At the r2SCAN+rVV10 level, tetragonal ZrO2 shows a density of 6.09 g/cm³ and a cohesive energy of 7.67 eV/atom. In the lab, it shows a density of 6.09 g/cm³ (tetragonal, ceramic, Y2O3-stabilised). In the lab, ZrO2 (monoclinic, P21/c) shows a cohesive energy of 7.63 eV per atom (atomization enthalpy at 298 K, thermochemical cycle). At the spin-polarised G0W0 from HSE06 level, monoclinic Ba2SrY2Cu2PtO10 (space group C2/m) shows a margin from the conduction edge up to the lowest empty d level by G0W0 from HSE06 of 0.00 eV. At the PBEsol+DMFT at 600 K with a fixed double counting, paramagnetic level, YTh3Cr8Al6C6 (space group Cm) (double counting: fixed, bands: pbesol, kelvin: 600) shows a paramagnet's gap by DMFT of 0.0 eV, a mass enhancement by DMFT of 1.50, an electronic heat capacity coefficient γ by DMFT, per formula unit of 75.3 mJ/(mol K²), a paramagnet's largest lasting local moment along one axis by DMFT of 0.57 μB and a largest instantaneous local moment along one axis by DMFT of 2.04 μB. At the DFT-r2SCAN level, monoclinic Ba2LuO5 (space group P2/c) (remark: the magnetic order is undecided) shows a largest atomic moment of 0.26 μB, a magnetisation of 0.04 T and a lead of parallel spins over the best other order of 0.0 meV per magnetic atom.